Q: What does r2SCAN+U shifted to the HSE06 gap give for rhombohedral NiO₆Sc₂Ti in R3, No. 146?
A: The refractive index at long wavelengths is 2.13, the electronic permittivity is 4.54, the refractive index at 589 nm is 2.19, the birefringence at long wavelengths is 0.053, the birefringence at 589 nm is 0.056 and the Abbe number is 27.

Task: estimate the r2SCAN result for Fe4Ge in P-1.
Answer: elastic constant (C44) 69.1 GPa, elastic constant (C55) 84.7 GPa, elastic constant (C66) 105 GPa, elastic constant (C14) -0.8 GPa, elastic constant (C15) 47.4 GPa and elastic constant (C16) 15.1 GPa

Task: estimate the r2SCAN result for tetragonal InLaY₂ in P4/mmm, No. 123.
Answer: mean interband ε2 from 800 to 2500 nm 27

Task: estimate the r2SCAN result for orthorhombic Cu₅IrY₆ in Cmmm, No. 65.
Answer: plasma frequency 4.17 eV, rms Fermi velocity 4.61 ×10⁵ m/s, resistivity times mean free path 13.9 ×10⁻¹⁶ Ω m², lowest plasma frequency 4.07 eV, highest plasma frequency 4.23 eV and resistivity times mean free path along best axis 13.5 ×10⁻¹⁶ Ω m²

Task: estimate the r2SCAN result for orthorhombic Na₂O₈PWY in Ibca, No. 73.
Answer: electrons per atom (filled shells, O 2p) 4.9 and band centre from the valence band top (filled shells, O 2p) -1.87 eV

Task: estimate the r2SCAN result for tetragonal AgAu₂Ga in P4/mmm, No. 123.
Answer: plasma frequency 8.29 eV, rms Fermi velocity 12.2 ×10⁵ m/s, resistivity times mean free path 9.24 ×10⁻¹⁶ Ω m², lowest plasma frequency 7.50 eV, highest plasma frequency 8.66 eV and resistivity times mean free path along best axis 8.39 ×10⁻¹⁶ Ω m²

Q: What does r2SCAN+rVV10 give for hexagonal BrClHSc in P6₃mc, No. 186?
A: The distance to the next valence band is 0.30 eV.

Q: What does r2SCAN+U give for trigonal GaMn₂O₉Sr₃ in P-3m1, No. 164?
A: The quadrupole coupling size (Ga) is 0.245 MHz and the highest NQR line (Ga) is 0.122 MHz.

Q: What does r2SCAN give for Y4AuGaO in Cmcm?
A: The field gradient Vzz (Ga) is -0.36 ×10²¹ V/m², the field gradient's asymmetry (Ga) is 0.23, the quadrupole coupling size (Ga) is 1.48 MHz, the highest NQR line (Ga) is 0.747 MHz, the field gradient Vzz (O) is 3.24 ×10²¹ V/m² and the field gradient's asymmetry (O) is 0.03.

Task: estimate the r2SCAN result for Yb2MgOsO6 in R-3.
Answer: sizes of spin moments (with spin-orbit coupling, Yb) 0.48 μB and sizes of spin moments (with spin-orbit coupling, Os) 1.22 μB

Q: What does r2SCAN give for ScTi5N6 in C2/m?
A: The elastic constant (C11) is 533 GPa, the elastic constant (C12) is 148 GPa, the elastic constant (C13) is 161 GPa, the elastic constant (C22) is 537 GPa, the elastic constant (C23) is 159 GPa and the elastic constant (C33) is 524 GPa.

Task: estimate the r2SCAN+rVV10 result for PoSeS in P21/m.
Answer: mean electron mass 0.16 electron masses

Task: estimate the r2SCAN result for hexagonal ErInRh in P-62m, No. 189.
Answer: permittivity at 633 nm (ε1) -0.91 and permittivity at 633 nm (ε2) 13

Q: What does r2SCAN give for Nb5Ni4P4 in I4/m?
A: The states at the Fermi level per eV per atom of its element (Nb 4d) is 0.57, the states at the Fermi level per eV per atom of its element (Ni 3d) is 0.46 and the states at the Fermi level per eV per atom of its element (P 3p) is 0.099.

Q: What does r2SCAN give for orthorhombic GeMn₂NY in Cmcm, No. 63?
A: The mean Bader charge (Y) is 1.86 e, the mean Bader charge (Mn) is 0.57 e, the mean Bader charge (Ge) is -1.24 e and the mean Bader charge (N) is -1.76 e.

Q: What does r2SCAN give for cubic Co₆La₁₂Zn in Im-3, No. 204?
A: The magnetisation is 0.020 T and the spin polarisation at Fermi level is -4 %.